Si₀.₅₁La₀.₃Zr₀.₁₉O₁.₀₂₃N₀.₅₅₁ glass | r²SCAN+rVV10 (remark: a learned potential made the glass) | harmonic cV at 500 K: 0.556 kJ/(kg K) | harmonic cV at 600 K: 0.582 kJ/(kg K)
Ge₃₂Sb₃₄Te₃₄ glass | r²SCAN+rVV10 (remark: a learned potential made the glass) | harmonic cV at 100 K: 0.181 kJ/(kg K) | harmonic cV at 150 K: 0.205 kJ/(kg K) | harmonic cV at 200 K: 0.215 kJ/(kg K) | harmonic cV at 250 K: 0.221 kJ/(kg K) | harmonic cV at room temperature: 0.224 kJ/(kg K) | harmonic cV at 400 K: 0.227 kJ/(kg K)
amorphous C51Si49 at 2.469 g/cm³ | r²SCAN+rVV10 (remark: a learned potential made the glass; the glass is under strong stress) | harmonic cV at 500 K: 1.03 kJ/(kg K) | harmonic cV at 600 K: 1.09 kJ/(kg K)
57.6SnO₂·13In₂O₃·19.2HfO₂·10.2ZnO glass | r²SCAN+rVV10 (remark: a learned potential made the glass) | harmonic cV at 100 K: 0.152 kJ/(kg K) | harmonic cV at 150 K: 0.223 kJ/(kg K) | harmonic cV at 200 K: 0.279 kJ/(kg K) | harmonic cV at 250 K: 0.321 kJ/(kg K) | harmonic cV at room temperature: 0.351 kJ/(kg K) | harmonic cV at 400 K: 0.390 kJ/(kg K)
Zr₀.₈₅La₀.₁₅O₁.₁₇₂N₀.₅₀₂ glass | r²SCAN+rVV10 (remark: a learned potential made the glass) | harmonic cV at 500 K: 0.484 kJ/(kg K) | harmonic cV at 600 K: 0.499 kJ/(kg K)
Si₀.₇₈Al₀.₁₄B₀.₀₈O₁.₅₁₉N₀.₂₄₇ glass | r²SCAN+rVV10 (remark: a learned potential made the glass) | harmonic cV at 100 K: 0.246 kJ/(kg K) | harmonic cV at 150 K: 0.401 kJ/(kg K) | harmonic cV at 200 K: 0.533 kJ/(kg K) | harmonic cV at 250 K: 0.646 kJ/(kg K) | harmonic cV at room temperature: 0.742 kJ/(kg K) | harmonic cV at 400 K: 0.888 kJ/(kg K)
46.3Al₂O₃·37.4SiO₂·16.3K₂O glass | r²SCAN+rVV10 (remark: a learned potential made the glass; the cells have voids) | harmonic cV at 500 K: 0.956 kJ/(kg K) | harmonic cV at 600 K: 1.01 kJ/(kg K)
63.9Al₂O₃·36.1HfO₂ glass | r²SCAN+rVV10 (remark: a learned potential made the glass) | harmonic cV at 500 K: 0.639 kJ/(kg K) | harmonic cV at 600 K: 0.670 kJ/(kg K)
Si₂₄C₇₀H₆ glass (at.%, ρ = 2.014 g/cm³) | r²SCAN+rVV10 (remark: a learned potential made the glass) | harmonic cV at 100 K: 0.211 kJ/(kg K) | harmonic cV at 150 K: 0.381 kJ/(kg K) | harmonic cV at 200 K: 0.542 kJ/(kg K) | harmonic cV at 250 K: 0.684 kJ/(kg K) | harmonic cV at room temperature: 0.807 kJ/(kg K) | harmonic cV at 400 K: 1.00 kJ/(kg K)
As₄₀Se₁₀S₅₀ glass | r²SCAN+rVV10 (remark: a learned potential made the glass) | harmonic cV at 500 K: 0.447 kJ/(kg K) | harmonic cV at 600 K: 0.452 kJ/(kg K)
amorphous La55Si45 oxide | r²SCAN+rVV10 (remark: a learned potential made the glass) | harmonic cV at 500 K: 0.501 kJ/(kg K) | harmonic cV at 600 K: 0.522 kJ/(kg K)
81.8TiO₂·10.5Ta₂O₅·7.7BaO glass | r²SCAN+rVV10 (remark: a learned potential made the glass) | harmonic cV at 500 K: 0.596 kJ/(kg K) | harmonic cV at 600 K: 0.618 kJ/(kg K)
56SnO₂·44ZnO glass | r²SCAN+rVV10 (remark: a learned potential made the glass) | harmonic cV at 100 K: 0.179 kJ/(kg K) | harmonic cV at 150 K: 0.263 kJ/(kg K) | harmonic cV at 200 K: 0.328 kJ/(kg K) | harmonic cV at 250 K: 0.375 kJ/(kg K) | harmonic cV at room temperature: 0.410 kJ/(kg K) | harmonic cV at 400 K: 0.454 kJ/(kg K)
As₂₅Te₄₉Se₂₆ glass | r²SCAN+rVV10 (remark: a learned potential made the glass) | harmonic cV at 500 K: 0.242 kJ/(kg K) | harmonic cV at 600 K: 0.243 kJ/(kg K)
amorphous Al89La11 oxide | r²SCAN+rVV10 (remark: a learned potential made the glass) | harmonic cV at 500 K: 0.832 kJ/(kg K) | harmonic cV at 600 K: 0.874 kJ/(kg K)
73La₂O₃·18Y₂O₃·9Al₂O₃ glass | r²SCAN+rVV10 (remark: a learned potential made the glass) | harmonic cV at 500 K: 0.404 kJ/(kg K) | harmonic cV at 600 K: 0.413 kJ/(kg K)